1. atomic N adsorbed on Ru(0001) precovered with 9.8 O per nm², 1.02 nm² cell: optB88-vdW//rev-vdW-DF2 (remark: the same calculation in rev-vdW-DF2 missed its lab check on clean surfaces) formation energy (against NH3(g) and H2(g)) 0.94 eV, change in adsorption energy from the clean surface (positive if weaker) 1.31 eV
2. AlF2 adspecies on the Al termination of Ni2Al3(10-11): optB88-vdW//rev-vdW-DF2 (remark: the same calculation in rev-vdW-DF2 missed its lab check) formation energy (against Al(s), HF(g) and H2(g)) -4.13 eV
3. CHCHCCHO adsorbed on Ir(100): RPBE//rev-vdW-DF2 (remark: the same calculation in rev-vdW-DF2 missed its lab check) formation energy (against CH4(g), H2O(g) and H2(g)) 4.93 eV
4. CF3C(O)2CC(CF3)O on the (100) surface of rhodium: r2SCAN+rVV10//rev-vdW-DF2 (remark: the same calculation in rev-vdW-DF2 missed its lab check) formation energy (against H2O(g), CH4(g), HF(g) and H2(g)) 9.47 eV
5. Si vacancy near the SiO2/4H-SiC(11-20) interface, 0.7 Å into the 4H-SiC from interface 1, at a site bonded to 3 C + 1 O, Fermi level at the VBM of 4H-SiC, against Si: DFT-r2SCAN (remark: one site in one model; a lower electronic state wasn't relaxed; not converged with the cell's size; not checked against measurements) formation energy (charge -4) 16.30 eV